Computed values

diffusion of the pair of substitutional Sb and a vacancy on Si sites along the (211) twin boundary in C11b WSi2 by r2SCAN meta-GGA (remark: not checked against measurements) → E_segr vs the same defect in bulk WSi2 (<0 = bound) -1.47 eV